DFT results

* (111)Si/Si3N4 structure, N vacancy (charge +1; 1.2 Å into the amorphous Si3N4 from the interface; nearest its centre are Si at 1.6 Å, Si at 1.7 Å and N at 2.6 Å) in a stack: PBEsol on HSE06 geometries (remark: atoms' shifts narrowly missed their lab check; one small model of the interface; atoms move off their sites) initial-state Si 2p binding energy shift due to the defect, for a single atom 3.1 Å from the defect centre 0.61 eV, initial-state N 1s binding energy shift due to the defect, for a single atom 3.1 Å from the defect centre 0.64 eV, initial-state N 1s binding energy shift due to the defect, for a single atom 3.3 Å from the defect centre 0.45 eV, initial-state Si 2p binding energy shift due to the defect, for a single atom 3.3 Å from the defect centre 0.74 eV, initial-state Si 2p binding energy shift due to the defect, for a single atom 3.4 Å from the defect centre 0.35 eV, defect-induced N 1s core-level binding energy shift (initial-state approximation, mean of 2 atoms at 3.5 Å from the defect centre) 0.22 eV
* HfO2/SiO2 bilayer on (001)-oriented Si0.75Ge0.25 epitaxially strained to the Si lattice, O vacancy with added 2 F (charge 0; 0.2 Å into the Si0.75Ge0.25 from the Si0.75Ge0.25/SiO2 interface at the channel's upper face; nearest its centre are Si at 1.0 Å, F at 1.4 Å and O at 1.7 Å) in a stack: PBEsol on HSE06 geometries (remark: atoms' shifts narrowly missed their lab check; one small model of the interface; the alloy is an ordered stand-in) initial-state Si 2p binding energy shift due to the defect, for a single atom 1.0 Å from the defect centre 0.25 eV, initial-state O 1s binding energy shift due to the defect, for a single atom 1.7 Å from the defect centre -0.01 eV, initial-state Ge 2p binding energy shift due to the defect, for a single atom 2.5 Å from the defect centre -0.02 eV, initial-state Si 2p binding energy shift due to the defect, for a single atom 2.6 Å from the defect centre -0.04 eV, initial-state Si 2p binding energy shift due to the defect, for a single atom 3.0 Å from the defect centre 0.41 eV, initial-state Si 2p binding energy shift due to the defect, for a single atom 3.3 Å from the defect centre 0.02 eV
* Si3N4 on polar GaN surfaces, Si dangling bond (backed by three N) (charge +1; 0.6 Å into the amorphous Si3N4 from the interface at the N face (000-1) of GaN; nearest its centre are Si at 0.0 Å, N at 1.7 Å and N at 1.8 Å) in a stack: PBEsol on HSE06 geometries (remark: atoms' shifts narrowly missed their lab check; one small model of the interface) initial-state Si 2p binding energy shift due to the defect, for a single atom 2.8 Å from the defect centre 0.30 eV, defect-induced Si 2p core-level binding energy shift (initial-state approximation, mean of 2 atoms at 3.0 Å from the defect centre) 0.26 eV, initial-state Ga 2p binding energy shift due to the defect, for a single atom 3.0 Å from the defect centre 0.31 eV, initial-state Si 2p binding energy shift due to the defect, for a single atom 3.1 Å from the defect centre 0.44 eV, initial-state N 1s binding energy shift due to the defect, for a single atom 3.1 Å from the defect centre 0.32 eV, initial-state Ga 2p binding energy shift due to the defect, for a single atom 3.2 Å from the defect centre 0.77 eV
* model structure 3 for the SiO2-on-Si(001) system, Si dangling bond (backed by three Si, a centre of the Pb family) with B in place of the Si (charge -1; spin moment 1 μB; 1.1 Å into the Si from the interface; nearest its centre are B at 0.0 Å, Si at 1.9 Å and Si at 2.0 Å) in a stack: PBEsol on HSE06 geometries (remark: atoms' shifts narrowly missed their lab check; one small model of the interface) initial-state Si 2p binding energy shift due to the defect, for a single atom 1.9 Å from the defect centre -0.56 eV, defect-induced Si 2p core-level binding energy shift (initial-state approximation, mean of 2 atoms at 2.0 Å from the defect centre) -0.41 eV, initial-state O 1s binding energy shift due to the defect, for a single atom 3.0 Å from the defect centre -0.44 eV, initial-state O 1s binding energy shift due to the defect, for a single atom 3.2 Å from the defect centre -0.42 eV, initial-state Si 2p binding energy shift due to the defect, for a single atom 3.4 Å from the defect centre -0.32 eV, defect-induced Si 2p core-level binding energy shift (initial-state approximation, mean of 2 atoms at 3.5 Å from the defect centre) -0.30 eV
* Si4O5N2 on Si(001), regular Si-Si bond with added F (charge -1; 1.0 Å into the Si from the interface; nearest its centre are F at 0.4 Å, Si at 2.1 Å and O at 2.5 Å) in a stack: PBEsol on HSE06 geometries (remark: atoms' shifts narrowly missed their lab check; one small model of the interface; atoms move off their sites; a bond of the stack has broken) initial-state Si 2p binding energy shift due to the defect, for a single atom 3.1 Å from the defect centre -0.76 eV, defect-induced initial-state Si 2p binding-energy shift for one atom 3.2 Å from the defect center (lower-valued of 2 site types at that distance) -0.80 eV, change in Si 2p binding energy on introducing the defect (initial-state model, single atom, higher in value of 2 kinds of site 3.2 Å from the defect centre) -0.25 eV, initial-state Si 2p binding energy shift due to the defect, for a single atom 3.3 Å from the defect centre -0.33 eV, initial-state O 1s binding energy shift due to the defect, for a single atom 3.3 Å from the defect centre -0.44 eV, initial-state Si 2p binding energy shift due to the defect, for a single atom 3.8 Å from the defect centre -0.45 eV